- Ir2Co (C2/m), (001)-oriented surface, 12.0 Å thick layer: MACE-MPA-0 (machine-learned potential) surface energy 2.73 J/m2
- Mn2ZnGa (Fm-3m), (110)-oriented surface, 4.1 Å thick layer: HSE06 (remark: doubtful: it includes the strain energy of another functional's geometry) surface energy 0.95 J/m2
- Cd2OTe (I-42d), (110)-oriented surface, 6.1 Å thick layer: HSE06 (remark: doubtful: it includes the strain energy of another functional's geometry) surface energy 0.36 J/m2
- SrSc4Zn5 (P4/mmm), (110)-oriented surface, 7.2 Å thick layer: r2SCAN surface energy 1.13 J/m2